Simulation summary

compound	space group	method	energy width ΔE of the transparent range above the lowest plasmon resonance [eV]	width of the hyperbolic energy window [eV]	C*	L* value	a* (CIE 1976 L*a*b*)	b* value
BeAs	P4/nmm	r2SCAN+rVV10	0.57	2.36	4	87	-1	3